Computed values

methylated amorphous SiO₂ as a model for SiOCH, with 2.8 Si–CH₃ nm⁻² and 1.4 OH nm⁻², hydridodimethylaluminium adsorbed on a full inhibitor layer of (dimethylamino)trimethylsilane (bound by SiMe3(NMe2) + H* → SiC3H9* + C2H7N; 0.7 per nm²), A = 1.45 nm² per cell | optB88-vdW//r2SCAN+rVV10 (remark: not checked against measurements; one patch of a glass that a learned potential made; the slab may have a lower form) | E_ads of the molecule (negative = bound): -0.92 eV
clean TiN(100), reaction Mo(CO)6 → Mo(CO)5* + CO* at a full inhibitor layer of ethanol (bound by EtOH → C2H5O* + ½ H2; 6.7 per nm²), 1.78 nm² supercell, gas pressure 10 Pa | transition-state theory on optB88-vdW//r2SCAN+rVV10 (remark: not checked against measurements; from a constrained structure, not a true saddle; with estimated vibrations) | log10 of the reverse rate constant in s⁻¹ at 250 °C: 3.5
bare Co(0001), reaction C2H3O2* + H2 → AcOH + H* at a full inhibitor layer of acetic acid (bound by AcOH → C2H3O2* + ½ H2; 6.8 per nm²), 1.47 nm² cell | optB88-vdW//r2SCAN+rVV10 (remark: r2SCAN+rVV10 missed its lab check on layers' densities and losses) | ETS relative to the separated reactants: 0.41 eV | largest Ea from a path minimum: 0.36 eV | energy of the adsorbed products relative to the separated reactants: -0.11 eV
bare Mo(110), reaction MoCp2H2 → MoH(C5H5)2* + H* (MoCp2H2 = bis(cyclopentadienyl)dihydridomolybdenum) at a full inhibitor layer of acetic acid (bound by AcOH → C2H3O* + O* + ½ H2; 3.9 per nm²), 1.54 nm² cell, gas at 10 Pa | transition-state theory on rev-vdW-DF2//r2SCAN+rVV10 (remark: not checked against measurements; a higher saddle may lie on the way; a spectator ligand has slipped on or left its metal; with estimated vibrations) | Arrhenius activation energy of the surface reaction starting from the adsorbed state at 250 °C: 0.64 eV | log k (base 10, k in s⁻¹) for the surface reaction from the adsorbed state at 250 °C: 5.5
amorphous HfO₂ surface with an OH density of 6.7 nm⁻², trimethylindium adsorbed on a full inhibitor layer of butanethiol (bound by BuSH + OH* → C4H9S* + H2O; 3.3 per nm²), A = 1.19 nm² per cell | r2SCAN+rVV10 (remark: not checked against measurements; one patch of a glass that a learned potential made) | E_ads of the molecule (negative = bound): -0.96 eV
silicon (100) surface, 2×1 dimer reconstruction, with one chlorine atom on each dimer atom, reaction Ru(PhEt)(Et-chd) → Ru(PhEt)* + Et-chd (Ru(PhEt)(Et-chd) = (1-ethyl-1,4-cyclohexadiene)(ethylbenzene)ruthenium), A = 1.18 nm² per cell | optB88-vdW//r2SCAN+rVV10 (remark: r2SCAN+rVV10 missed its lab check on barriers; a lower path may exist; a spin crossing wasn't calculated; an electron probably moves on adsorption; crowded by its periodic images) | barrier height measured from the adsorbed state: 1.95 eV
amorphous MoO3 with 4.1 OH per nm² (a model of molybdenum's native oxide), reaction O-H* + MoO2Cl2 → O-MoO2Cl* + HCl at a full inhibitor layer of acetic acid (bound by AcOH + OH* → C2H3O2* + H2O; 4.1 per nm²), less one molecule per cell,, 1.46 nm² cell | optB88-vdW//r2SCAN+rVV10 (remark: not checked against measurements; a structure isn't fully relaxed; one patch of a glass that a learned potential made; the reference layer relaxed to a lower form) | overall reaction energy, separated reactants to separated products: -0.15 eV
clean Cu(111), tris(dimethylamino)silane adsorbed on a full inhibitor layer of butanethiol (bound by BuSH → C4H9S* + ½ H2; 6.1 per nm²), less one molecule per cell,, A = 1.48 nm² per cell | r2SCAN+rVV10 (remark: not checked against measurements) | E_ads of the molecule (negative = bound): -0.50 eV